When Al(CH3CH(CH2)CH3)2Cp adsorbed on Al/Cu-terminated θ-CuAl2(101) is calculated with optB88-vdW//rev-vdW-DF2 (remark: the same calculation in rev-vdW-DF2 missed its lab check), the E_form vs. Al(CH3CH(CH2)CH3)2Cp(g) is -1.57 eV and the formation energy referenced to solid Al and gas-phase CH4 and H2 is 9.09 eV. We ran optB88-vdW//rev-vdW-DF2 on dissociation of adsorbed AlH2Br into AlHBr* and H* on Al-terminated ZrAl3(110) (D0₂₃ structure) (remark: the same calculation in rev-vdW-DF2 missed its lab check) and found that its activation energy (Ea) relative to the adsorbed reactant state is 0.37 eV and its ETS relative to the gas-phase reactant is -1.78 eV. We ran HSE06-D3(BJ)//r2SCAN+rVV10 with a ωB97M-V cluster correction on the etch step (*O)2SiF2 + Cl2(g) → (*O)SiClF2 + *OCl (Cl2 breaking the Si-O back bond; once the site has reacted with 1 HF) on α-quartz SiO2(10-10) with 7.6 vicinal silanols per nm² (1.31 nm² slab model) (remark: r2SCAN+rVV10 missed its lab check on barriers; a lower path may exist) and found that its barrier height ΔE‡ above the adsorbed pre-reaction complex is 3.74 eV, its barrier height relative to the separated reactants is 3.42 eV, its energy barrier for the reverse reaction is 1.28 eV and its overall energy barrier (largest rise from any state to a later one) is 3.74 eV. When Mg on Si's site next to interstitial F in 4H-SiC (P63mc) (4H polytype, charge +1, spin 1, on the quasi-cubic site of Si, about Cs symmetry, nucleus: Si with 4 C at 1.85 to 1.89 Å, 1.85 Å from the atom with the most spin, mean of 2 alike, the higher in isotropic coupling's size of 2 such) is calculated with HSE06 hybrid DFT (remark: the isotropic part lacks core polarization), the isotropic hyperfine constant a(²⁹Si) is 14.5 MHz and the ²⁹Si anisotropic HFCC A_aniso (A∥ = A_iso + 2A_aniso) is -0.22 MHz. When Au at an interstitial site (Au_i) in w-AlN (charge +1, defect conc. 1E20 cm-3, w/o free-carrier scattering) is calculated with HSE06 (partly with r2SCAN force constants) + T-matrix and Boltzmann transport (remark: the same calculation in r2SCAN missed its lab check on dopants that give free carriers; the defect's scattering is probably a little low; rough, as an atom is too loosely held to be harmonic), the ⟨τph-def⁻¹⟩ at 2 THz is 21 ns⁻¹, the ⟨τph-def⁻¹⟩ at 3 THz is 140 ns⁻¹, the ⟨τph-def⁻¹⟩ at 4 THz is 170 ns⁻¹, the ⟨τph-def⁻¹⟩ at 6 THz is 130 ns⁻¹, the ⟨τph-def⁻¹⟩ at 8 THz is 160 ns⁻¹ and the ⟨τph-def⁻¹⟩ at 12 THz is 210 ns⁻¹. We ran LDA on PBEsol geometries on V randomly substituted for Rh in Rh (Fm-3m) (2.9 defects per 100 lattice sites) and found that its N(EF) is 1.2 states/(eV atom). When the metathesis reaction TaH2F3 + BH3 → TaH3F2 + BH2F in the gas phase is calculated with collision-limit rate theory on r2SCAN-D4//ωB97X-D3(BJ) (remark: not checked against measurements; no saddle was found, and the real rate may be far lower; the pair may be trapped as a complex), the log10 k∞ at 100 °C (upper limit, k∞ in cm³ molecule⁻¹ s⁻¹) is -12.7, the log10 k∞ at 200 °C (upper limit, k∞ in cm³ molecule⁻¹ s⁻¹) is -11.8, the log10 k∞ at 300 °C (upper limit, k∞ in cm³ molecule⁻¹ s⁻¹) is -11.2 and the log10 k∞ at 400 °C (upper limit, k∞ in cm³ molecule⁻¹ s⁻¹) is -10.8. When C diffusion along the coherent interface of Rh(111) with Ru(0001) (domain matching at 1:1 surface unit cells, 0° twist, Ru carrying strains of -0.6% and -0.6%) is calculated with RPBE (remark: the same calculation in r2SCAN missed its lab check; an idealized interface), the activation energy for diffusion along [-101] (including any defect formation energy) is 1.47 eV, the activation energy for diffusion along [1-21] (including any defect formation energy) is 1.47 eV, the activation energy difference relative to bulk diffusion, along the easiest direction is -0.07 eV and the activation energy in the easiest direction minus the bulk value, plus the segregation energy is -0.15 eV. When the gas-phase dissociative ionization e⁻ + Mn(SiH3)(CO)5 → Mn(SiH3)(CO)4⁺ (rearranged) + CO + 2 e⁻ is calculated with r2SCAN-D4//ωB97X-D3(BJ) (remark: not checked against measurements), the thermodynamic threshold energy at 0 K is 10.06 eV. When the Ge-Cd pair (Ge_Ga–Cd_Ga) in wurtzite GaN (charge +1, spin 1/2, about C1 symmetry, nucleus: Ga with 4 N at 1.92 to 1.97 Å, 1.94 Å from the atom with the most spin) is calculated with HSE06 hybrid DFT (remark: the isotropic part lacks core polarization), the smallest-magnitude principal value of the ⁶⁹Ga hyperfine tensor is -91.0 MHz, the middle principal value of A(⁶⁹Ga) by magnitude is -94.5 MHz and the principal value of A(⁶⁹Ga) with the greatest magnitude is -95.7 MHz. We ran RPBE + transition-state theory with a kT/h prefactor on Si dangling-bond defect of the Si_2O≡Si type near the interface of Al2O3 on Si(001) (0.6 Å into the Si from interface 1, the upper (001) face of Si against Al2O3, total charge 0, reaction: Si-H → bare Si + H on a nearby anion) (remark: one path at one site in one model; the same calculation in HSE06 missed its lab check) and found that its log10 of the ZPE-corrected forward rate constant in s⁻¹ at 125 °C is -8.6 and its log10 of the ZPE-corrected forward rate constant in s⁻¹ at 400 °C is 0.4. When the Ti(CH3)Cl3···H2O2 precursor complex on the gas-phase protolysis pathway to Ti(OOH)Cl3 + CH4 (multiplicity = 1) is calculated with ωB97X-D3(BJ), the molar entropy at 298 K and 1 bar referenced to the isolated reactants is -154.4 J/(mol K) and the net charge of the first reactant fragment from Hirshfeld population analysis is -0.14 e.